When ZrSc2SrO6 (P4/mmm, tetragonal) is calculated with DFT-HSE06, the atomic volume is 12.5 Å^3/atom. When Sc3IrRhPb (I4/mmm) (I4/mmm order with 100% unlike pairs) is calculated with PET-OMat-S (machine-learned potential), the ΔHf is -0.80 eV per atom. When Hg3Mg2BaO6 (C2/m, monoclinic) is calculated with PBEsol+U, the computed bandgap is 2.04 eV. We ran mBEEF on Hf3Ga3Al2 (Pmmm) (on the lattice of Ti3Ga3Al2) and found that its electronic density of states near the Fermi level (within about 0.2 eV) is 0.405 states/eV per atom.